First-principles data

| crystal | space group | system | functional | result |
|---|---|---|---|---|
| Mg6AuGa | - | (100) film, about 7 Å thick ({110} on the underlying tetragonal axes), with Cd for the outermost Mg | DFT-r2SCAN | electronic DOS in a window of about ±0.2 eV centered on the Fermi energy 0.328 states/eV per atom |
| Ru2PtAl3 | P4/mmm | - | DFT-r2SCAN | electronic DOS in a window of about ±0.2 eV centered on the Fermi energy 0.406 states/eV per atom |
| (110)-oriented AlRuMo surface | I4mm | 4.2 Å thin film | HSE12s | electronic DOS in a window of about ±0.2 eV centered on the Fermi energy 0.668 states/eV per atom |
| LaMg8 | - | (110) slab, ~14 Å slab cut parallel to {100} of the cubic parent structure, with Cd occupying the outermost Mg sites | DFT-PBEsol | electronic DOS in a window of about ±0.2 eV centered on the Fermi energy 0.532 states/eV per atom |
| (010)-oriented Sc7Ge2Te2 surface | Imm2 | 6.9 Å thin film | r2SCAN+rVV10 | electronic DOS in a window of about ±0.2 eV centered on the Fermi energy 1.110 states/eV per atom |
| (10-10)-oriented Ni3Mo surface | P6_3/mmc | 4.3 Å thin film | DFT-HSE06 | electronic DOS in a window of about ±0.2 eV centered on the Fermi energy 0.433 states/eV per atom |
| CoIr3 | P-6m2 | - | DFT-PBEsol | electronic DOS in a window of about ±0.2 eV centered on the Fermi energy 1.089 states/eV per atom; average v_F 4.148 10⁵ m/s; spin polarization P close to the Fermi level 6.65 %; max. atomic spin moment m_s 1.681 Bohr magnetons |
| BiAuPd2 | Fm-3m | - | DFT-r2SCAN | electronic DOS in a window of about ±0.2 eV centered on the Fermi energy 0.334 states/eV per atom; average v_F 8.686 10⁵ m/s |